Compound & Symmetry & System & Theory & Remark & Result \\
\hline
TiTcCoSn & F-43m & - & DFT-r2SCAN & - & lattice constant a 6.182 Å; density 9.092 g/cm³; mean distance to the nearest neighbour 2.677 Å; shortest distance between two atoms 2.677 Å \\
(10-10)-oriented trigonal NbTa2 surface & P-3m1 & film thickness 16.1 Å & v2-sregTM & - & density of states within about 0.2 eV of the Fermi level 1.418 states/eV per atom \\
La2PbCl2 & P-3m1 & neutral Pb vacancy, 30-atom cell, from the pure elements & rVV10 & - & defect formation energy 3.08 eV \\
monoclinic Ge2La3Pt4 & C2/m & - & DFT-r2SCAN & - & density of states within about 0.2 eV of the Fermi level 0.619 states/eV per atom \\
Mg2AsN3 & Cmc21 & S substituting for N (next to 1 As), 1 in 24 & DFT-HSE06 & - & lattice constant a 10.04 Å; lattice constant b 5.789 Å; lattice constant c 5.070 Å; change in volume per atom 3.116 % \\
(11-20)-oriented rhombohedral Pb4SeSnTe4 surface & R-3m & film thickness 6.7 Å & DFT-r2SCAN & - & mean distance to the nearest neighbour 3.009 Å; distance between the film's outermost nuclei 4.599 Å; shortest distance between two atoms 2.830 Å \\
(101)-oriented tetragonal Cu4MoPt5 surface & P4/mmm & film thickness 8.2 Å & DFT-PBEsol & - & work function 5.08 eV \\
Y2Rh2Zn & C2/c & (010) surface, 8.0 Å film & WC & - & density of states within about 0.2 eV of the Fermi level 0.579 states/eV per atom \\
TiNbMoAl & P4mm & - & PET-OMat-S (machine-learned potential) & - & shear modulus (Hill average) 65.22 GPa; Young's modulus (Hill average) 170.6 GPa; elastic constant C11 242.4 GPa; elastic constant C12 104.6 GPa; elastic constant C13 111.7 GPa; elastic constant C33 193.9 GPa \\
cubic AuInNi4 & F-43m & - & r²SCAN-L & not the ground state; doubtful & density of states within about 0.4 eV of the Fermi level 1.084 states/eV per atom \\
rhombohedral GaIn5N6 & R3 & - & DFT-PBEsol & - & calculated gap between filled and empty levels 0.000 eV \\
ReMo2WB8 & Pm & - & DFT-r2SCAN & - & density 9.888 g/cm³; mean distance to the nearest neighbour 1.931 Å; lattice constant a 5.212 Å; lattice constant b 3.007 Å; lattice constant c 7.161 Å; β of the conventional cell 104.0 ° \\
monoclinic GeHf2Ni4Si3Ti2 & Cm & - & RPA@r²SCAN & - & energy of mixing from HfTiNi2Si2 and HfTiNi2Ge2 in the R3m structure 6.026 meV/atom \\
cubic IORb3 & Pm-3m & iodine-site chlorine (Cl_I), on 1 of 7 sublattice sites & DFT-r2SCAN & - & calculated widest gap near the Fermi level 0.989 eV; calculated gap between filled and empty levels 0.989 eV \\
monoclinic Ag7Al3Ca2 & P2/m & neutral calcium-on-silver antisite (Ca_Ag) (site 2 of 5), calculated in a cell of 24 atoms & DFT-PBEsol & - & density of states within about 0.4 eV of the Fermi level 0.401 states/eV per atom \\
monoclinic Cu3GaTi2 & P2/m & - & v2-sregTM & - & net moment 0.34 μB per atom \\
(110)-oriented tetragonal AlNiSc2 surface & P4/mmm & film thickness 4.5 Å & DFT-HSE06 & - & density of states within about 0.2 eV of the Fermi level 0.934 states/eV per atom \\
PtAu3 & R-3m & (11-20) surface, 8.5 Å film & DFT-r2SCAN & - & surface energy 1.33 J/m² \\
MnAl12 & Im-3 & Au substituting for Al, 2.08% Au & DFT-r2SCAN & - & density of states within about 0.4 eV of the Fermi level 0.294 states/eV per atom \\
orthorhombic B4Fe3Mn & Pmm2 & iron-site copper (Cu_Fe) (site 3 of 3), on 1 of 12 sublattice sites & DFT-HSE06 & - & density of states within about 0.4 eV of the Fermi level 0.234 states/eV per atom; spin polarisation near the Fermi level -34.72 %; net spin moment of the cell 34.09 μB; largest spin moment on one atom 2.809 μB \\
(11-20)-oriented hexagonal CCrMo2N2 surface & P-6m2 & film thickness 4.2 Å & DFT-PBEsol & - & work function 4.24 eV \\
(010)-oriented orthorhombic AlAs2Ga2P surface & Imm2 & film thickness 11.9 Å & MS2 & - & ionization potential 5.38 eV \\
TaSi7C8 & R3m & N substituting for C (site 7 of 8), 3.12% N & BEEF-vdW & - & density of states within about 0.4 eV of the Fermi level 0.126 states/eV per atom \\
(010)-oriented orthorhombic C2NiYb surface & Amm2 & film thickness 4.5 Å & mBEEF & 4f levels left out & calculated band gap 0.55 eV \\